Task: estimate the r2SCAN+rVV10 result for H_ad–Y_W complex, free-standing 2H-phase WS2 single layer (remark: the same atoms are lower as another defect; a lower bound, as the guest's own compounds aren't counted; not checked against measurements).
Answer: formation energy when neutral (W-rich, with Y from hcp Y and H from H2 gas) 0.96 eV and formation energy when neutral (S-rich, with Y from hcp Y and H from H2 gas) -1.59 eV

Q: What does r2SCAN+rVV10 on r2SCAN geometries give for an extra Ir atom in amorphous ZnSnO3 (Fermi level at mid-gap) (remark: not checked against measurements; a learned potential made the glass)?
A: The most stable charge state is 3 e.

Task: estimate the rev-vdW-DF2 result for an ordered monolayer of the carboxylic acid C8H8O2 (R-COOH → RCOO* + H*, R = benzyl, H* on a surface anion) on bare monoclinic ZrO2(-111) (4.51 molecules per nm², 2 per cell) (remark: this kind of calculation missed its lab check).
Answer: monolayer thickness (from the uncoated surface's top atom to the molecules', not counting H) 6.9 Å

Task: estimate the DFT-r2SCAN result for cubic TaC (space group No. 225) ([111] tensile deformation with full transverse and shear relaxation).
Answer: volume change (at 1% tensile strain) 0.5 %, volume change (at 2.5% tensile strain) 1.2 %, volume change (at 5% tensile strain) 2.5 %, volume change (at 7.5% tensile strain) 3.8 % and volume change (at 10% tensile strain) 5.1 %

Task: estimate the ωB97M-V//r2SCAN+rVV10 result for SiMe3(NMe2) adsorbed on bare amorphous Al2O3 (coverage 0.90 per nm², reacted: split into SiC4H12N (on Al and O) and CH3 (on Al), 1 Si-C bond opened) (remark: not checked against measurements; one small patch, and a learned potential made the glass; other products may be lower).
Answer: reactive adsorption energy from the gas (negative if exothermic) -2.65 eV

Task: estimate the r2SCAN ΔSCF result for a Zn atom (neighbours O at 1.89, 2.00, 2.01 and 2.14 Å; nearest metal Ga at 2.97 Å; 2.6 Å from the defect) at interstitial H (charge +1; as a hydroxyl; nearest metals Zn at 2.6 Å, Zn at 2.6 Å, Zn at 2.7 Å, Zn at 3.1 Å and Ga at 3.4 Å) in a-Ga-Zn-O (cation ratio Ga:Zn = 1:5) (remark: not checked against measurements; a learned potential made the glass; includes a lasting rearrangement of the glass; without the cell's charged background, about 0.2 eV higher per unit of positive charge).
Answer: core-level Zn 2p binding-energy shift (relative to its element's mean in the defect-free film) 0.34 eV

Task: estimate the DD-PBE0 on HSE06 geometries result for substitutional Pb on the Zn site (Pb_Zn) in ZnO (charge +1, spin 1/2, about C3v symmetry, nucleus: Zn with 4 O at 1.94 to 2.00 Å, 3.34 Å from the atom with the most spin, mean of 6 alike).
Answer: quadrupole coupling eQVzz/h of ⁶⁷Zn 9.54 MHz and net spin on the atom (in its Voronoi cell) 0.002 electrons

Task: estimate the PBEsol ΔSCF on r2SCAN+rVV10 geometries result for a C atom (in CH3; bonded to 3 H, and to Rh of the surface) of the adsorbed product of the step SiMe3* → SiMe2* + Me* (earlier: SiMe3(NMe2) dissociates at its bond to NMe2) on bare Rh(111) (coverage 1.01 per nm²) (remark: its lab check passed, but had no case like this; the product may have lower forms).
Answer: core-level C 1s binding energy (from the Fermi level, calibrated to one measured line) 282.94 eV

Task: estimate the DFT-PBEsol result for a Si monomer on V(110).
Answer: distance to the nearest V atom (at the easiest hop's saddle) 2.33 Å, height above the clean surface's outermost atom (at the easiest hop's saddle) 1.67 Å, Bader charge (at the easiest hop's saddle) -0.64 e and magnitude of its Hirshfeld spin moment (at the easiest hop's saddle) 0.00 μB

Task: estimate the HSE06+rVV10 on r2SCAN+rVV10 geometries result for one In adatom on freestanding perfect 1H-WSe2 monolayer with the in-plane lattice expanded by 6% biaxially (remark: the same calculation in r2SCAN+rVV10 missed its lab check).
Answer: binding energy (at its deepest site, against the free atom, positive if bound) 1.81 eV and energy relative to the free atom (at the transition state for passing through) 0.57 eV

Q: What does DFT-PBEsol give for random substitution of molybdenum by vanadium in cubic Mo (space group No. 229) (25.0 defects per 100 lattice sites)?
A: The typical distance from V to the nearest V is 2.65 Å, the typical distance from V to the nearest Mo is 2.63 Å and the typical distance from Mo to the nearest Mo is 2.65 Å.

Task: estimate the DD-r2SCAN result for Cr on La's site in hexagonal La2O3 (space group P-3m1) (net spin 5 μB at charge -2 and 4 μB at charge -3) (remark: one charge is never the lowest (negative U); the spin is unsure; it has rearranged away from the named sites; the host also self-traps holes; such values missed their lab check).
Answer: vertical emission energy if radiative (hole capture at charge -3) 4.37 eV

Task: estimate the r2SCAN on r2SCAN+rVV10 geometries result for a free-standing (-111) film of 6 cation layers cut from monoclinic (P21/c) HfO2 (with 2 H2O taken up on each face, doped with 1 Ti for Hf per 44 Å² cell, dopants in the second cation layer) (remark: not checked against measurements; sensitive to the arrangement of H).
Answer: change on doping in the vacuum-level step (face near the dopants minus far face) 0.21 eV

Q: What does HISS give for substitutional Zn on the Y site (Zn_Y) in bixbyite Y2O3 (Y site surrounded by 6 O atoms averaging 2.28 Å away, m_tot(q = +2) = 3 μB, m_tot(q = +1) = 2 μB, q = +1 not in its ground-state configuration) (remark: the same atoms are lower as another defect; the spin is unsure; such values missed their lab check)?
A: The emission width at 0 K (electron capture at charge +2) is 0.55 eV.

Q: What does ωB97X-D3(BJ) give for the transition state of the gas-phase oxidative addition Ir(C2H4)(acac) + CH3OH → IrH(C2H4)(CH3O)(acac) (singlet path; acac: acetylacetonate)?
A: The magnitude of the imaginary frequency is 1125 cm-1 and the total Hirshfeld charge on the first reactant's atoms is 0.09 e.

Q: What does HSE06 on r2SCAN geometries give for a Ga atom (bonded to 4 O; 2.76 Å from the defect) at an O vacancy holding one H (charge +1; as H on metal; the missing O was bonded to 1 Ga and 3 Zn; nearest metals Ga at 1.9 Å, Zn at 2.1 Å, Zn at 2.7 Å, Ga at 2.8 Å and Zn at 3.1 Å) in a-Ga-Zn-O (cation ratio Ga:Zn = 1:1) (remark: such values missed their lab check; a learned potential made the glass)?
A: The quadrupole coupling C_Q of ⁷¹Ga is 21.1 MHz.

Q: What does ωB97X-D3(BJ) give for the saddle point for the gas-phase SiBr4 + CH3SH → SiBr3SCH3 + HBr protonolysis reaction (on the S = 0 spin surface)?
A: The H-Br distance (forming bond) is 1.89 Å and the H-Br Mayer bond order (forming bond) is 0.30.

Q: What does rev-vdW-DF2 give for surface reaction SiH3N(CH3)2* → N(CH3)2* + SiH3* over Si-terminated tetragonal WSi2(112) pre-covered by 8.0 Cl atoms per square nanometre (A = 1.24 nm²) (remark: the layer has a lower arrangement that the search missed; the surface itself rearranges; the layer rearranges into a lower form than its reference; may include a further rebuilding of the surface)?
A: The N-Si distance in the transition state (breaking bond) is 2.75 Å, the magnitude of the transition state's imaginary frequency (rigid slab) is 79 cm-1, the net Bader charge on the adsorbate in the transition state is -0.38 e and the zero-point correction to the forward barrier is 0.05 eV.

Q: What does r2SCAN+rVV10 give for one Ne atom on free-standing monolayer 1H-MoS2 with two neighbouring S vacancies in the upper face (at the top-side physisorption well)?
A: The computed gap between the filled and empty levels at Γ (in a periodic sheet of 79 atoms) is 1.04 eV.

Q: What does HSE06 on r2SCAN geometries give for an O atom (bonded to 4 In; 2.97 Å from the defect) at an O vacancy (charge +2; the missing O was bonded to 4 In; nearest metals In at 2.2 Å, In at 2.6 Å, In at 2.7 Å, In at 2.8 Å and In at 3.6 Å) in a-In2O3 (remark: such values missed their lab check; a learned potential made the glass; includes a lasting rearrangement of the glass)?
A: The quadrupole coupling C_Q of ¹⁷O is -1.97 MHz.

Q: What does r2SCAN+rVV10 give for the band of the symmetric B-H stretch of BH2 bonded to Si (one mode per cell) at the reacting site after the step BH3(g) → BH2* + H* (at an adatom and the nearest rest atom (bare Si and bare Si)) on clean Si(111)-2 × 2 bearing adatoms (simulation cell of 1.5 nm²) (remark: not checked against measurements; the product may have lower forms)?
A: The infrared intensity (per cell, field normal to the surface) is 22 km/mol.

Q: What does DFT-r2SCAN give for a C–C defect pair (C_Si–C_Si) in low quartz (SiO2) (most stable geometry for each charge state) (remark: the supercell may bias an open shell's anisotropy; not checked against measurements)?
A: The lowest principal value of the elastic dipole (positive if it expands the crystal) (charge +1, Fermi level at the valence band top) is -9.9 eV, the middle principal value of the elastic dipole (positive if it expands the crystal) (charge +1, Fermi level at the valence band top) is -3.8 eV and the highest principal value of the elastic dipole (positive if it expands the crystal) (charge +1, Fermi level at the valence band top) is -0.1 eV.

Task: estimate the DFT-PBEsol result for Ga_1 on Ag(111) (remark: the same calculation in r2SCAN+rVV10 missed its lab check on barriers).
Answer: hopping diffusion barrier in the easiest direction 0.063 eV

Task: estimate the HSE06 on r2SCAN geometries result for an O atom (bonded to 2 In, 1 Ga and 1 Zn; 3.34 Å from the defect) at an O vacancy (charge 0; the missing O was bonded to 4 In; nearest metals In at 2.0 Å, In at 2.1 Å, In at 2.2 Å, In at 2.6 Å and Ga at 3.5 Å) in amorphous In-Ga-Zn oxide (In:Ga:Zn = 3:1:2) (remark: such values missed their lab check; a learned potential made the glass; includes a lasting rearrangement of the glass).
Answer: quadrupole coupling C_Q of ¹⁷O -2.68 MHz